First-principles data

Sr4N2HI in R-3m was studied in hybrid DFT (HSE06), where its energy of formation equals -0.88 eV per atom.
Mg2CdZnTe3Se in Pmm2 was studied in DFT (PBEsol), where its energy of formation equals -0.66 eV per atom.
Within DFT (PBEsol), LiCuGa2Se2S2 in C2 is found to have an energy of formation of -0.75 eV per atom.
Within r2SCAN+SOC, CdMgRb₂F₆ in Fm-3m is found to have an energy of formation of -3.14 eV per atom.
HgMgLi₂As₂ in P-4m2 was studied in DFT (r2SCAN), where its energy of formation equals -0.64 eV per atom.
Zn₄S₃Te in R3m was studied in DFT (PBEsol), where its energy of formation equals -0.66 eV per atom.
HSbS2 in C2/m was studied in vdW-DF3-opt1, where its energy of formation equals -0.29 eV per atom.
Within DFT (PBEsol), Ag4SiGeS6 in Cm is found to have an energy of formation of -0.29 eV per atom.
SnInAgMg in Cm was studied in PBEsol+D3 (remark: doubtful: it includes the strain energy of another functional's geometry), where its energy of formation equals -0.10 eV per atom.
YCu3B2 in P6/mmm was studied in DFT (r2SCAN), where its energy of formation equals 0.01 eV per atom.
BiScCa₂O₆ in R-3 was studied in DFT (r2SCAN), where its energy of formation equals -2.65 eV per atom.
Within PET-OMat-S (machine-learned potential), Al₃ZrHf₂ in Cmmm is found to have an energy of formation of -0.38 eV per atom.
Rb₂TeF₄Br₂ in I4/mmm was studied in vdW-DF3-opt2, where its energy of formation equals -2.11 eV per atom.
Within SevenNet-0 (machine-learned potential), AgLaSi₂ in Cmcm is found to have an energy of formation of -0.58 eV per atom.
Sc3Zr3Ru3Cu2Pt in Imm2 was studied in DFT (r2SCAN), where its energy of formation equals -0.62 eV per atom.
AlZr₂Ag in P4/mmm was studied in r2SCAN+rVV10 (remark: doubtful: it includes the strain energy of another functional's geometry), where its energy of formation equals -0.29 eV per atom.
Ti₃STe₅ in P3m1 was studied in rVV10, where its energy of formation equals -0.78 eV per atom.
Within DFT (r2SCAN), ScLi₂BS₄ in I-4 is found to have an energy of formation of -1.33 eV per atom.
MoSi₂ in P4/mmm was studied in DFT (PBEsol), where its energy of formation equals -0.15 eV per atom. When MoSi2 (phase not stated) is measured, the formation enthalpy is -31.4 kcal/mol (298 K, listed as formation energy).
MoTiC in Cm was studied in DFT (LDA) (remark: doubtful: it includes the strain energy of another functional's geometry), where its energy of formation equals -0.53 eV per atom.
Within PET-OMAD-S (machine-learned potential), Ga₂AlInAs₂Sb₂ in Pm is found to have an energy of formation of -0.19 eV per atom.
Within DFT (LDA), YScO4 in Cm (remark: doubtful: it includes the strain energy of another functional's geometry) is found to have an energy of formation of -3.35 eV per atom.
Y₂LiC₃O₉F in P-6m2 was studied in DFT (PBEsol), where its energy of formation equals -2.42 eV per atom.
PtMoS₂Te₂ in P3m1 was studied in r2SCAN+rVV10, where its energy of formation equals -0.45 eV per atom.